First-principles data

formula & symmetry & system & theory & remark & result \\
\hline
Ag & C2/m & - & DFT (PBE) & - & mean density of states in a window of roughly ±0.2 eV centred on EF 0.273 states/eV per atom; average Fermi velocity 13.92 10⁵ m/s \\
WTaS2Se2 & P-6m2 & - & DFT-LDA & - & mean density of states in a window of roughly ±0.2 eV centred on EF 0.465 states/eV per atom \\
ZrSiCSn & - & sheet, in the unit cell of PbSiCSn & PW91 & - & mean density of states in a window of roughly ±0.2 eV centred on EF 1.202 states/eV per atom \\
MnFePtPd5 & Pmmm & in the unit cell of MnFePtNi5 & DFT (PBE) & doubtful & mean density of states in a window of roughly ±0.2 eV centred on EF 1.715 states/eV per atom \\
In2GeS & R3m & - & r²SCAN+SOC & - & mean density of states in a window of roughly ±0.2 eV centred on EF 0.158 states/eV per atom; average Fermi velocity 3.762 10⁵ m/s \\
CuNiP & P-62m & - & DFT (PBE) & - & mean density of states in a window of roughly ±0.2 eV centred on EF 0.520 states/eV per atom \\
bcc Ta & - & - & LDA (VWN) & - & mean density of states in a window of roughly ±0.2 eV centred on EF 1.296 states/eV per atom; average Fermi velocity 6.253 10⁵ m/s \\
ordered PdSi0.5Ge0.5 & P2_1 & -3% axial strain in the [010] direction & DFT (PBE) & - & mean density of states in a window of roughly ±0.2 eV centred on EF 0.295 states/eV per atom; E_strain 6.036 meV atom⁻¹; uniaxial tensile stress (negative in compression) -4.267 GPa \\